{"compound": "Au4Al", "space_group": "I4/m, tetragonal", "method": "r2SCAN", "Au-5d N(EF) per eV per Au atom": 0.072, "Al-3p N(EF) per eV per Al atom": 0.28}
{"compound": "Y5Mo2C7", "space_group": "Cmmm", "method": "r2SCAN", "Y-4d N(EF) per eV per Y atom": 0.24, "Mo-4d N(EF) per eV per Mo atom": 0.73, "C-2p N(EF) per eV per C atom": 0.069}
{"compound": "ScHf3Pt4", "space_group": "Pm", "method": "r2SCAN", "Sc-3d N(EF) per eV per Sc atom": 0.89, "Hf-5d N(EF) per eV per Hf atom": 1.00, "Pt-5d N(EF) per eV per Pt atom": 0.13}
{"compound": "V2Rh2Au", "space_group": "P4/mbm", "method": "r2SCAN", "V-3d N(EF) per eV per V atom": 1.22, "Rh-4d N(EF) per eV per Rh atom": 0.40, "Au-5d N(EF) per eV per Au atom": 0.14}
{"compound": "PaOBrCl", "space_group": "R3m, rhombohedral", "method": "r2SCAN+rVV10", "Pa-6d N(EF) per eV per Pa atom": 0.013, "Pa-5f N(EF) per eV per Pa atom": 0.24, "O-2p N(EF) per eV per O atom": 0.003, "Br-4p N(EF) per eV per Br atom": 0.003, "Cl-3p N(EF) per eV per Cl atom": 0.003}
{"compound": "Hf2RhPd", "space_group": "C2/m, monoclinic", "method": "r2SCAN", "Hf-5d N(EF) per eV per Hf atom": 0.82, "Rh-4d N(EF) per eV per Rh atom": 0.29, "Pd-4d N(EF) per eV per Pd atom": 0.13}
{"compound": "Y2Zn16In", "space_group": "R3m, rhombohedral", "method": "r2SCAN", "Y-4d N(EF) per eV per Y atom": 0.53, "Zn-3d N(EF) per eV per Zn atom": 0.005, "In-5s N(EF) per eV per In atom": 0.022, "In-5p N(EF) per eV per In atom": 0.19}
{"compound": "Ti4Ni2Pt3", "space_group": "C2/m, monoclinic", "method": "r2SCAN", "Ti-3d N(EF) per eV per Ti atom": 1.08, "Ni-3d N(EF) per eV per Ni atom": 0.53, "Pt-5d N(EF) per eV per Pt atom": 0.27}
{"compound": "Cr23C6", "space_group": "Fm-3m, cubic", "method": "r2SCAN", "Cr-3d N(EF) per eV per Cr atom": 0.59, "C-2p N(EF) per eV per C atom": 0.066}
{"compound": "Zr2V3Ge4", "space_group": "Pnma, orthorhombic", "method": "r2SCAN", "Zr-4d N(EF) per eV per Zr atom": 0.38, "V-3d N(EF) per eV per V atom": 0.79, "Ge-4s N(EF) per eV per Ge atom": 0.005, "Ge-4p N(EF) per eV per Ge atom": 0.078}
{"compound": "YSc2AgC", "space_group": "P4/mmm, tetragonal", "method": "r2SCAN", "Y-4d N(EF) per eV per Y atom": 0.77, "Sc-3d N(EF) per eV per Sc atom": 0.53, "Ag-4d N(EF) per eV per Ag atom": 0.066, "C-2p N(EF) per eV per C atom": 0.056}
{"compound": "Mn3Rh5B2", "space_group": "P4/mbm, tetragonal", "method": "r2SCAN", "Mn-3d N(EF) per eV per Mn atom": 0.26, "Rh-4d N(EF) per eV per Rh atom": 0.48, "B-2p N(EF) per eV per B atom": 0.14}